DFT results

V6CoAl [Pm-3, No. 200] was studied in r2SCAN meta-GGA, where its enthalpy of formation equals -0.16 eV/atom.
Within r2SCAN meta-GGA, Fe2Ga2AlN5 [I-4m2] is found to have an enthalpy of formation of -0.61 eV/atom.